Computed values

Task: estimate the DFT-r2SCAN result for the neutral Ca vacancy (VCa) in a sheet of CaO$_{4}$Cl$_{2}$ (28 atoms per supercell).
Answer: work function 4.78 eV

Q: What does DFT-r2SCAN give for Sr3ScFe2O9 [P-3m1]?
A: The lattice constant a is 5.488 Å and the lattice constant c is 6.738 Å.

Q: What does DFT-HSE06 give for ordered GaP$_{0.6}$As$_{0.4}$ [Cm, no. 8]?
A: The lattice constant a is 13.02 Å, the lattice constant b is 3.926 Å, the lattice constant c is 9.610 Å, the density is 4.596 g/cm³, the mean distance to the nearest neighbour is 2.383 Å and the β of the conventional cell is 119.5 °.

Q: What does MS0 give for a neutral O vacancy (site 3 of 8) in BiTeO4 [Cc] (24-atom cell, from the pure elements) (remark: doubtful: it includes the strain energy of another functional's geometry)?
A: The defect formation energy is 2.35 eV.

Task: estimate the TM result for a sheet of TaWS2Se2 [Cm] (3 layers).
Answer: density of states within about 0.2 eV of the Fermi level 0.468 states/eV per atom

Q: What does DFT-HSE06 give for substitutional Pb on the Nb site (PbNb) (5-fold site) in Nb$_{4}$BaO$_{6}$ [P4/mmm, no. 123] (25% Pb doping)?
A: The density of states within about 0.4 eV of the Fermi level is 0.093 states/eV per atom.

Task: estimate the HISS+SOC result for LaRuSi2 [P21/m].
Answer: calculated band gap 0.00 eV

Task: estimate the DFT-HSE06 result for the Pt$_{3}$IrSb$_{8}$ (0001) surface [R$\bar{3}$, no. 148] (7.5 Å slab).
Answer: work function 4.57 eV